When Pb2Sc2Te5 (space group Cm) is calculated with SevenNet-l3i5 (machine-learned potential), the lowest optical phonon at the zone centre (negative if imaginary) is 23.26 cm⁻¹.
We ran PBE on AgInTe2 (space group P-4m2) and found that its lowest optical phonon at the zone centre (negative if imaginary) is 31.71 cm⁻¹.
We ran vdW-DF-cx on Ba2OCl2 (space group Ibam) and found that its lowest optical phonon at the zone centre (negative if imaginary) is 70.92 cm⁻¹.
We ran PBEsol on ZnN2H4Te (space group P21) and found that its lowest optical phonon at the zone centre (negative if imaginary) is 40.96 cm⁻¹.
When ordered ZnGa0.5Al1.5O4 (space group R-3m) is calculated with MACE-MPA-0 (machine-learned potential), the lowest optical phonon at the zone centre (negative if imaginary) is 165.7 cm⁻¹.
We ran PET-OMAD-S (machine-learned potential) on BiSbSeTe2 (space group Imm2) and found that its lowest optical phonon at the zone centre (negative if imaginary) is -41.69 cm⁻¹.
We ran MACE-MPA-0 (machine-learned potential) on Sr2TiPbO6 (space group P4/mmm) and found that its lowest optical phonon at the zone centre (negative if imaginary) is -236.4 cm⁻¹.
We ran PET-OMat-S (machine-learned potential) on a 2D form of Sb2SeTe2 (in-plane strain: +0.5%, biaxial) and found that its lowest optical phonon at the zone centre (negative if imaginary) is 46.77 cm⁻¹.